First-principles data

- boron-doped Al0.67Sc0.33N, hexagonal BN-like polymorph with planarity enforced, 16.7% cation-site doping, pinned to the wurtzite polymorph's (0001) surface mesh, biaxial in-plane strain of 0%, cation disorder from a single Al24Sc16B8N48 SQS: DFT-LDA (remark: not checked against measurements) a-axis lattice parameter 3.199 Å, unit-cell parameter c 4.614 Å
- wurtzite GaN doped with 8.33% La on the cation sites, (0001) film, -2% biaxial strain, one Ga44La4N48 SQS: DFT (PBEsol) (remark: not checked against measurements) a-axis lattice parameter 3.188 Å, unit-cell parameter c 5.322 Å
- halite-type Ga0.75Sc0.25N with gadolinium replacing 2.08% of the host cations, zero external stress, random alloy modelled by one Ga35Sc12GdN48 SQS: r2SCAN+rVV10 (remark: not checked against measurements) a-axis lattice parameter 4.311 Å
- cation-deficient rocksalt GaN with 12.5% Si and 4.17% compensating vacancies on the cation sublattice, zero external stress, random alloy modelled by one Ga40Si6N48 SQS: r2SCAN+rVV10 (remark: not checked against measurements) a-axis lattice parameter 4.177 Å